Calculated properties

compound  symmetry  system  method  total energy with respect to the Cm configuration with 56% unlike-atom pairs [meV per atom]
ordered Mg₀.₅Zn₀.₅O  Cm  Cm-ordered, unlike-pair fraction 44%  rigid-ion Morse (force field)  0.488